We ran harmonic transition-state theory on RPBE//rev-vdW-DF2 on the elementary step RhCl(PF3)2* → RhCl(PF3)* + PF3* on Rh(211) at an B precoverage of 11.2 nm⁻² (surface cell area 1.78 nm²) (remark: the surface itself rearranges; may be too fast, as any rise to the separated fragments isn't counted) and found that its log10 γ at 300 °C, γ = reaction probability per gas-surface collision is 0.0.

We ran harmonic transition-state theory on rev-vdW-DF2 on the dissociation of adsorbed CH3OH to adsorbed CH2OH and H on Ru(10-15) with 1.8 preadsorbed acetylacetonate ligands per nm² (1.69 nm² cell, acac: acetylacetonate) (remark: this method missed its lab check on clean surfaces' barriers; any barrier to entering the layer is left out) and found that its log₁₀ of the reaction probability per gas-surface collision at 300 °C, without blocking by the layer is 0.0.

We ran harmonic transition-state theory on optB88-vdW//rev-vdW-DF2 on the reaction MoCp2Cl2* → MoCp2Cl* + Cl* on Mo(110) precovered with 3.4 C2H5 per nm² (1.75 nm² surface supercell) (remark: the same calculation in rev-vdW-DF2 missed its lab check on clean surfaces' barriers; any barrier to entering the layer is left out; may be too fast, as any rise to the separated fragments isn't counted) and found that its log₁₀ of the reaction probability per gas-surface collision at 300 °C, without blocking by the layer is 0.0.

When the reaction Ir(cod)(Cp)* → Ir(cyclo[CCHCHCHCH])(cod)* + H* on Ir(211) precovered with 7.7 O per nm² (1.82 nm² cell, cod: 1,5-cyclooctadiene) is calculated with harmonic transition-state theory on rev-vdW-DF2 (remark: this method missed its lab check on clean surfaces' barriers; the barrier may be too low, as DFT didn't follow the whole path; any barrier to entering the layer is left out; may be too fast, as any rise to the separated fragments isn't counted), the log₁₀ of the reaction probability per gas-surface collision at 300 °C, without blocking by the layer is 0.0.